{"compound": "baddeleyite-type HfO2", "system": "complex of Hf-site Si and O-site S", "method": "DFT (r2SCAN)", "remark": "some electrons of S_O–Si_Hf(-2) may be the host's own; a level of S_O–Si_Hf may be missing", "metastable (−1/−2) defect level above the top of the valence band [eV]": 4.59}